Simulation summary

We ran DFT-PBEsol on the (110) surface plane of Cd2Ge2Sb3N in C2, No. 5 and found that its γ_surf is 0.42 J/m².

When the (100) surface of Ba3MgO4 in Amm2 is calculated with DFT-r2SCAN, the γ_surf is 0.17 J/m².

We ran DFT-r2SCAN on the (10-10) surface of Zr5AlSn3 in P63/mcm and found that its γ_surf is 1.42 J/m².

We ran DFT-r2SCAN on the (100) surface plane of ZrMnAl in Amm2, No. 38 and found that its γ_surf is 1.75 J/m².

We ran DFT-r2SCAN on the (01-12) surface of MgZrO3 in R3c (remark: may be polar) and found that its γ_surf is 1.89 J/m².

We ran DFT-r2SCAN on the (102) surface of LaPd2Al2 in P4/nmm and found that its γ_surf is 1.32 J/m².

We ran DFT-r2SCAN on the (11-26) surface plane of Sc3Fe7B2 in R-3m, No. 166 and found that its γ_surf is 2.27 J/m².

We ran DFT-r2SCAN on the (22-1) surface of Mg3Ag7Hg2 in C2/m and found that its γ_surf is 0.76 J/m².